Simulation summary

| crystal | system | functional | remark | Arrhenius activation energy of molecular desorption (250 °C) [eV] | log10 of the rate constant of molecular desorption in s⁻¹ (150 °C) | log10 of the rate constant of molecular desorption in s⁻¹ (250 °C) | log10 of the rate constant of molecular desorption in s⁻¹ (350 °C) |
|---|---|---|---|---|---|---|---|
| a-HfO₂ surface covered with fluorine at 6.7 atoms/nm² | tricarbonyl(trimethylenemethane)ruthenium adsorbed on a full inhibitor layer of aniline (bound by aniline → aniline*; 3.3 per nm²), 1.19 nm² supercell | transition-state theory on optB88-vdW//r²SCAN+rVV10 | not checked against measurements; one patch of a glass that a learned potential made; the slab has a lower form; with estimated vibrations | 0.66 | 9.7 | 11.2 | 12.2 |